First-principles data

Formula, System, Method, Remark, "Energy of adsorption, negative when adsorption is favorable [eV]"
ZrCl4 adsorbed on an amorphous Si3N4 surface carrying 4.3 NH2 and 4.3 NH groups per nm², "adsorbed as the whole molecule, 0.86 per square nanometre", rev-vdW-DF2//r2SCAN+rVV10, "not checked against measurements; one small patch, and a learned potential made the glass; the surface is metastable, as it has a lower form", -1.86
NO on CH3-passivated amorphous SiO2 with 4.1 Si-bound CH3 groups per square nanometre, "adsorbed as the whole molecule, 0.69 per square nanometre", r2SCAN+rVV10 in VASP, "not checked against measurements; one small patch, and a learned potential made the glass; at best metastable, as a reacted form is lower in r2SCAN+rVV10", -0.25